DFT results

crystal  case  theory  remark  result
a-SiO2 with a surface OH coverage of 4.1 per nm²  MoO2Cl2 adsorbed on a full inhibitor layer of acetylacetone (enol) (bound by Hacac → C5H7O2* + H*; 0.7 per nm²), surface cell area 1.45 nm², p = 10 Pa  transition-state theory on optB88-vdW//r2SCAN+rVV10  not checked against measurements; one patch of a glass that a learned potential made; the slab has a lower form; with estimated vibrations  log10(θ) at adsorption-desorption equilibrium for the intact molecule, 400 °C, reactions ignored -5.5
amorphous Si3N4 with 4.3 NH2 and 4.3 NH per nm²  (cyclopentadienyl)tris(dimethylamido)hafnium adsorbed on a full inhibitor layer of methanesulfonic acid (bound by MeSO3H + NH2* → CH3SO3* + NH3; 3.4 per nm²), less one molecule per cell,, 1.16 nm² cell, gas at 10 Pa  transition-state theory on optB88-vdW//r2SCAN+rVV10  not checked against measurements; one patch of a glass that a learned potential made; the slab has a lower form; with estimated vibrations  log10(θ) at adsorption-desorption equilibrium for the intact molecule, 250 °C, reactions ignored -4.2
bare Ru(0001)  tetrakis(tert-butoxo)hafnium adsorbed on a full inhibitor layer of pyridine (bound by pyridine → pyridine*; 2.5 per nm²), 1.57 nm² cell, gas at 10 Pa  transition-state theory on r2SCAN+rVV10  not checked against measurements; with estimated vibrations  log10(θ) at adsorption-desorption equilibrium for the intact molecule, 250 °C, reactions ignored -6.1
clean W(110)  trichloro(cyclopentadienyl)hafnium adsorbed on a full inhibitor layer of bis(dimethylamino)dimethylsilane (bound by SiMe2(NMe2)2 → SiC4H12N* + C2H6N*; 1.3 per nm²), less one molecule per cell,, surface cell area 1.48 nm², p = 10 Pa  transition-state theory on optB88-vdW//r2SCAN+rVV10  not checked against measurements; the inhibitors move aside, over an unknown barrier; with estimated vibrations  log10(θ) at adsorption-desorption equilibrium for the intact molecule, 250 °C, reactions ignored 0.0